crystal	symmetry	functional	result	experiment
RbMnCl4	R-3	HSE06	calculated minimum vertical gap between the valence and conduction bands 2.59 eV; crystal density 2.62 g cm⁻³	-
Mn2NaSbTe	I41md	r2SCAN	calculated minimum vertical gap between the valence and conduction bands 1.27 eV	-
Pb2InBr4Cl	I4/mcm	HSE06	calculated minimum vertical gap between the valence and conduction bands 3.29 eV	-
ZnLi2SiS4	I-4	HSE06	calculated minimum vertical gap between the valence and conduction bands 4.49 eV	-
InCsBr2	Amm2	HSE06	calculated minimum vertical gap between the valence and conduction bands 3.71 eV	-
PtLa4O5	P-3m1	PBE	calculated minimum vertical gap between the valence and conduction bands 1.72 eV	-
BPO4	Cc	HSE06	calculated minimum vertical gap between the valence and conduction bands 9.15 eV; crystal density 2.71 g cm⁻³; E_hull (compound itself excluded from the hull) 7 meV per atom	BPO4 (high-cristobalite type, I-4): density 2.76 g/cm³ (flotation)
TlRbO2	R-3m	HSE06	calculated minimum vertical gap between the valence and conduction bands 2.20 eV; crystal density 8.02 g cm⁻³; E_hull (compound itself excluded from the hull) -33 meV per atom	-
Mo2SnPbS6	P1	HSE06	calculated minimum vertical gap between the valence and conduction bands 1.16 eV	-
GdHO (gadolinium oxyhydride)	F-43m	r2SCAN	calculated minimum vertical gap between the valence and conduction bands 3.86 eV	-
Nb3LiBr4	P-1	HSE06	calculated minimum vertical gap between the valence and conduction bands 1.93 eV	-
monoclinic lanthanum cobalt manganite	-	HSE06	calculated minimum vertical gap between the valence and conduction bands 3.28 eV; crystal density 6.89 g cm⁻³	-
K2CuGaCl6	Fm-3m	HSE06	calculated minimum vertical gap between the valence and conduction bands 1.12 eV	-
LiRaTeF	P4/nmm	HSE06	calculated minimum vertical gap between the valence and conduction bands 3.41 eV; crystal density 6.02 g cm⁻³; E_hull (compound itself excluded from the hull) 61 meV per atom	-
Zn(OH)2 (zinc hydroxide)	Pmn21	HSE06	calculated minimum vertical gap between the valence and conduction bands 4.17 eV	-
Mo2V2O11	C2/m	r2SCAN+rVV10	calculated minimum vertical gap between the valence and conduction bands 1.30 eV	-